Simulation summary

formula; symmetry; system; method; remark; uniaxial stress, positive in tension [GPa]
In₄N₃As; P3m1; [0001] axis strained uniaxially by -3.6%; SOGGA; -; -4.633
NaAcSbH; P6̄m2; [0001] axis strained uniaxially by +2%; SevenNet-l3i5+D3(BJ) (machine-learned potential); -; 1.637
LiVF₆; C2/m; [001] axis strained uniaxially by +2.4%; DFT (r2SCAN); doubtful: two programs disagree under PBEsol; 0.659
Ga₂Sb; P6₃/mmc; [0001] axis strained uniaxially by -1.2%; DFT (r2SCAN); -; -0.354